First-principles data

1. Cl/Si(001)-(2×1) with rebonded SB-type steps, reaction H(g) + Cl* → HCl(g) (abstraction by a radical) at a surface Si atom that is rebonded to a step, 4.73 nm² cell: RPBE//r2SCAN+rVV10 (remark: not checked against measurements) energy of adsorption before reaction, with negative values for bound states 0.05 eV, energy change on going from the separated reactants to the separated products -0.67 eV, E(adsorbed products) − E(separated reactants), before desorption -0.61 eV, desorption energy of the volatile product -0.06 eV
2. α-cristobalite SiO2(101) with 4.9 single silanols per nm², etch step (*NH)(*O)2SiF + HF(g) → (*O)2SiF2···*NH2 (HF adding across the Si-N back bond; NH in place of one of the site's O neighbours), 1.63 nm² cell: HSE06-D3(BJ)//r2SCAN+rVV10 (remark: not checked against measurements) energy of adsorption before the reaction step (negative if bound) -0.45 eV, reaction energy from the separated reactants to the product -0.36 eV, reaction energy from the separated reactants to the product, at the best site found -0.46 eV
3. otherwise hydrogen-terminated Ge(110) surface, reaction PH2C(CH3)3(g) → PHC(CH3)3* + H* (dissociative adsorption) at two bonded surface atoms (bare Ge and bare Ge), 1.36 nm² cell: rev-vdW-DF2//r2SCAN+rVV10 (remark: not checked against measurements) energy of adsorption before reaction, with negative values for bound states -1.12 eV, reaction energy relative to the separated reactants -1.04 eV
4. Si0.5Ge0.5(100)-(2×1):H (one H per dimer atom), etch step (*Ge)(*GeH)(*Si)SiH + H2O(g) → (*GeH)(*Si)SiH(OH) + *GeH (H2O breaking the Si-Ge back bond), at the Si that starts bonded to H at 1.49, Si at 2.36, Ge at 2.40 and Ge at 2.45 Å, whose 2.40 Å bond breaks, 1.22 nm² cell: rev-vdW-DF2//r2SCAN+rVV10 (remark: not checked against measurements; one random arrangement of the alloy) energy change on adsorption of the intact reactant (negative if bound) -0.23 eV, reaction energy from separated reactants to product 0.14 eV, reaction energy from separated reactants to product at the most favorable site found 0.10 eV